Calculated properties

At the r2SCAN+rVV10 level, a bilayer with PtSeTe on top of ZrSSe (remark: unreliable, as it has next to no gap) shows an adhesion energy of 14.68 meV Å⁻², an interfacial distance of 3.594 angstrom and an interfacial dipole step ΔV of -0.336 eV.